Within r2SCAN+rVV10 with HSE06 band edges, a barium-on-molybdenum substitution in molybdenite (MoS$_{2}$) (P6$_{3}$/mmc) (remark: not converged with the cell's size) is found to have a zero phonon line (electron capture at charge 0) of 1.12 eV, a relaxation energy (electron capture at charge 0) of 0.09 eV, a mean phonon energy (electron capture at charge 0) of 22 meV, a lower bound on the Huang Rhys factor (electron capture at charge 0) of 4.1, a classical barrier to nonradiative capture (electron capture at charge 0) of 2.99 eV and an emission width at 300 K (electron capture at charge 0) of 0.16 eV.